Computed values

BaCaSi₂N₄ (P2₁, monoclinic) by r²SCAN -> volume 14.2 A^3/atom
Pd₅AuBi₄ (Pmm2, orthorhombic), spin-restricted by r²SCAN -> calculated electronic band gap 0.00 eV
LiFeP (Pnma, orthorhombic) by r²SCAN -> maximum atomic magnetic moment μ_max 2.55 Bohr magnetons, volume magnetization μ_0M 0.00 T, magnitude of the spin polarization at the Fermi level 0.0 %, lowest energy among non-FM spin configurations, referenced to FM -203 meV per magnetic atom
ZrNiBe₂ (R-3m, rhombohedral) by r²SCAN -> shear modulus G 72 GPa, E 184 GPa
Ca₂WC₂ (Pnma, orthorhombic) by r²SCAN -> D_calc 5.06 g/cm3, atomisation energy per atom 5.42 eV per atom, density of states at the Fermi energy 0.08 per eV per atom
CsAuCl₂ (P6₃/mmc, hexagonal) by HSEsol -> calculated electronic band gap 5.01 eV
SrEuAs₂ (P6₃/mmc, hexagonal) by r2SCAN+U -> total-energy difference between valence configurations (trivalent minus divalent) 0.72 eV per ion, volume reduction of the trivalent state relative to the divalent state 5.3 %
Sr₃Fe₂W₂O₁₂ (P-4, tetragonal) by r2SCAN+U -> maximum atomic magnetic moment μ_max 4.03 Bohr magnetons, volume magnetization μ_0M 0.00 T, lowest energy among non-FM spin configurations, referenced to FM -13 meV per magnetic atom
Rb2NaAu3Bi2 (P2/m) by r2SCAN+rVV10 -> calculated electronic band gap 0.77 eV
Ta₂MoRh (Fm-3m, cubic) by PBE -> compression modulus 235 GPa
LiCuFe₂Te₄ (I-42m, tetragonal) by r2SCAN+rVV10 -> maximum atomic magnetic moment μ_max 3.42 Bohr magnetons, volume magnetization μ_0M 0.00 T, lowest energy among non-FM spin configurations, referenced to FM -364 meV per magnetic atom
KCd(CO3)F (P-6c2) by r²SCAN -> enthalpy of formation -1.94 eV per atom